Formula	Space group	Theory	Bulk modulus [GPa]
Ca2AuBi	Amm2, no. 38	r2SCAN+rVV10	45
YPd2Ga	Pnma, no. 62	PBE	109
Gd3Si5	P-62m, no. 189	PBE	69
Yb3Ga4Al5	P4/mmm, no. 123	r2SCAN	72